Simulation summary

Compound & Space group & Theory & Formation energy from the elements [eV atom⁻¹] \\
\hline
Na2LaSbSe4 & P2/m & HSE & -1.31 \\
TiV$_{2}$C$_{2}$ & R$\bar{3}$m, rhombohedral & RPA@r²SCAN & -0.66 \\